Simulation summary

r2SCAN+rVV10 predicts that a (110)-oriented HgZn₃S₄ surface (#121) has a surface energy of 0.60 J/m².

r2SCAN predicts that a (20-23)-oriented Ti₃SnN₂ surface (#194) has a surface energy of 1.43 J/m².

r2SCAN predicts that a (10-12)-oriented Hf₂GaN surface (#194) has a surface energy of 2.01 J/m².

r2SCAN predicts that a (311)-oriented Nb₃Pt surface (#225) has a surface energy of 2.44 J/m².

r2SCAN predicts that a (10-1)-oriented Bi₃AsSe₃ surface (#11) has a surface energy of 0.16 J/m².

r2SCAN+rVV10 gives a (10-1)-oriented surface of osarsite (OsAsS) a surface energy of 2.03 J/m².

r2SCAN predicts that a (111)-oriented Sr₃In₂(PO₄)₄ surface (#14) has a surface energy of 0.89 J/m².

r2SCAN predicts that a (100)-oriented Sc₂Zr₃Ge₄ surface (#92) has a surface energy of 1.63 J/m².